First-principles data

## trigonal ZnHfN$_{2}$ (space group P3m1)
DFT-r2SCAN results
calculated E$_{g}$^dir: 2.93 eV

## trigonal BaCa$_{2}$MgSi$_{2}$O$_{8}$ (space group P-3)
a photodiode's simulation (drift-diffusion, with HSE06's gap and AMSET on r2SCAN's bands) results
remark: for evenly absorbed light, since the calculation absorbs none
bandwidth (BW) as a photodiode: 0.17 GHz
saturation photocurrent per unit area: 68.3 A/cm²

## tetragonal Ir$_{5}$In$_{2}$Sn$_{5}$(111) surface (space group I4mm)
DFT-r2SCAN results
surface energy: 1.21 J/m^2

## orthorhombic Pb$_{2}$ZrS$_{4}$ (space group Pbam)
DD-r2SCANH with spin-orbit coupling results
smallest vertical gap relative to the band gap E$_{g}$, both from DD-r2SCANH: 0.08 eV